Calculated properties

crystal, space group, functional, distance to the next valence band of its spin [eV]
rutile manganese(II) fluoride, -, r²SCAN+U, 0.03
Ti₆Cr₂O₁₅, "P-1, triclinic", r²SCAN+U, 0.24
Cs2RuCl6, Fm-3m, r²SCAN+rVV10, 0.55
FeNiAgF₆, "P-31c, trigonal", r²SCAN+U, 0.00